Computed values

(110) Ba<sub>2</sub>MgAu surface in P4/mmm, tetragonal, 5.7 Å thin film | rev-vdW-DF2 | work function 2.5 eV
(101) Hf<sub>2</sub>MnB<sub>2</sub> surface in P4/mbm, tetragonal, 7.3 Å thin film | r²SCAN | work function 3.6 eV
(110) Rh<sub>5</sub>Zn<sub>4</sub>Si surface in P4/mmm, tetragonal, 8.3 Å thin film | r2SCAN+SOC | work function 4.8 eV
(100) Ni<sub>5</sub>Al<sub>3</sub> surface in Pbam, orthorhombic, 9.9 Å thin film | PBEsol | work function 4.5 eV